Formula & Case & Method & Remark & Thermodynamic threshold (T = 0 K) [eV] \\
\hline
gas-phase dissociative electron attachment e⁻ + Hmmp → mmp⁻ + H & parent molecule: 1-methoxy-2-methyl-2-propanol, mmp: 1-methoxy-2-methyl-2-propoxyl radical & B2GP-PLYP-D3(BJ)//ωB97X-D3(BJ) & not checked against measurements & 2.49 \\
gas-phase dissociative ionization e⁻ + SiBr(NMe2)2 → SiBr(NMe2)⁺ + NMe2 + 2 e⁻ & - & PBE0-D3(BJ)//ωB97X-D3(BJ) & not checked against measurements & 10.31 \\
the gas-phase dissociative ionization e⁻ + AsClBr2 → AsClBr⁺ + Br + 2 e⁻ & - & CCSD(T)//ωB97X-D3(BJ) & not checked against measurements & 10.99 \\
gas-phase dissociative ionization e⁻ + TiCpF → TiCp⁺ + F + 2 e⁻ & - & r2SCAN-D4//ωB97X-D3(BJ) & not checked against measurements & 12.32 \\
gas-phase ion-pair formation e⁻ + Pt(CO)3(NH3) → Pt(CO)2(NH3)⁻ (as loosely held pieces) + CO⁺ + e⁻ & - & PBE0-D3(BJ)//ωB97X-D3(BJ) & not checked against measurements & 14.02 \\
the gas-phase dissociative electron attachment e⁻ + HCOOMe → CH2OCHO⁻ + H & parent molecule: methyl formate & PBE0-D3(BJ)//ωB97X-D3(BJ) & not checked against measurements & 3.43 \\
reaction Sb(SiH$_{3}$)$_{3}$(g) + e⁻ → Sb(SiH$_{3}$)$_{2}$⁻(g) + SiH$_{3}$⁺(g) + e⁻ & - & CCSD(T)//ωB97X-D3(BJ) & not checked against measurements & 8.50 \\
gas-phase dissociative electron attachment e⁻ + TeMeBr → TeBr⁻ + CH3 & - & r2SCAN-D4//ωB97X-D3(BJ) & not checked against measurements & -0.26 \\
gas-phase dissociative ionization e⁻ + Ni(CO)3(NCMe) → Ni(CO)2(NCMe) + CO⁺ + 2 e⁻ & NCMe: acetonitrile & B2GP-PLYP-D3(BJ)//ωB97X-D3(BJ) & not checked against measurements & 15.54 \\
gas-phase dissociative electron attachment e⁻ + InHEt2 → InEt2⁻ + H & - & PBE0-D3(BJ)//ωB97X-D3(BJ) & not checked against measurements & 1.66 \\
the gas-phase dissociative ionization e⁻ + PI3 → PI2 + I⁺ + 2 e⁻ & - & CCSD(T)//ωB97X-D3(BJ) & not checked against measurements & 12.03 \\
dissociative attachment process e + ZrH$_{2}$Cl$_{2}$ → Cl⁻ + ZrH$_{2}$Cl in the gas phase & - & B2GP-PLYP-D3(BJ)//ωB97X-D3(BJ) & not checked against measurements; a structure keeps a stray imaginary mode & 1.73 \\
gas-phase ion-pair formation e⁻ + Ti(NH2)3(NMe2) → Ti(NH2)2(NMe2)⁺ + NH2⁻ + e⁻ & - & PBE0-D3(BJ)//ωB97X-D3(BJ) & not checked against measurements & 9.06 \\
gas-phase ion-pair formation e⁻ + Hdmpd → CH3C(CH)CH3⁺ (rearranged) + CH3CCH2⁻ + e⁻ & parent molecule: 2,4-dimethyl-1,3-pentadiene & PBE0-D3(BJ)//ωB97X-D3(BJ) & not checked against measurements & 11.20 \\
the gas-phase dissociative ionization e⁻ + ZnMe(NHtBu) → ZnMe⁺ + NHtBu + 2 e⁻ & - & B2GP-PLYP-D3(BJ)//ωB97X-D3(BJ) & not checked against measurements & 10.62 \\
ion-pair process [TaF$_{5}$]2(g) + e⁻ → TaF$_{5}$⁺(g) + TaF$_{5}$⁻(g) + e⁻ & - & r2SCAN-D4//ωB97X-D3(BJ) & not checked against measurements & 13.42 \\